monolayer MoS2, with one top S in 16 missing, etch step SF4(g) → F (on 3 Mo) + SF3 (near the surface, with no covalent bond to it) (SF4 breaking its S-F bond), 1.40 nm² cell / rev-vdW-DF2//r2SCAN+rVV10 (remark: not checked against measurements; the path was followed in a higher electronic state) / reaction energy (from the separated reactants to the product): -0.73 eV